Formula  Space group  System  Method  Calculated direct band gap [eV]  Total energy per atom referenced to zero strain [meV/atom]  Uniaxial tensile stress (negative in compression) [GPa]
Cs2UO4  Cmmm, no. 65  under uniaxial strain of +3% in the [100] direction  HSE06  4.018  1.309  0.515